Calculated properties

rhombohedral KGeI₃ [R3m, No. 160], cell parameters taken from TlGeI₃
functional: HSE06@PBE
calculated electronic band gap: 1.39 eV